Calculated properties

ordered In0.5Al1.5O3 (R-3, no. 148) by r2SCAN (remark: doubtful) -> c-axis κ_lat at room temperature 8.467 W m⁻¹ K⁻¹
HfPbSe3Te (P3m1, no. 156) by HSE06+D3(BJ) -> density of states within about 0.2 eV of the Fermi energy 0.110 states/eV per atom